According to r2SCAN on r2SCAN+rVV10 geometries, a surface Co atom (bonded to H and 9 Co, and to S of the adsorbate; 0.1 Å above the adsorbate-free surface's top heavy atom) beside the adsorbed product of the step EtSH → SEt* + H* (EtSH dissociates at a bond to H) on pristine cobalt (0001) substrate (adsorbed at a surface density of 1.19 × 10¹⁴ per cm²) (remark: the product may have lower forms) has a Co Bader charge (ground state) of 0.16 e, a Bader charge on Co in the core-hole state, including the charge of the hole of 0.04 e, a ground-state spin moment localized on Co of 1.68 Bohr magnetons and a local spin moment of Co in the presence of the core hole of 0.42 Bohr magnetons.

According to r2SCAN on r2SCAN+rVV10 geometries, a Co atom (in C4CoO4; bonded to 4 C, and to Si of the surface; Co-C 1.76 to 1.83 Å, Co-surface Si 2.46 Å) of reacted Co2(CO)8 (split into 2 × C4CoO4 (on Co and Si)) on pristine CoSi2(111) terminated by a complete Si–Co–Si triple layer (adsorbed at a surface density of 0.91 × 10¹⁴ per cm²) (remark: other products may be lower) has a Co Bader charge (ground state) of 0.46 e, a Bader charge on Co in the core-hole state, including the charge of the hole of 0.34 e and an adsorbate Bader electron gain in the core-hole state (overstates charge transfer) of 0.88.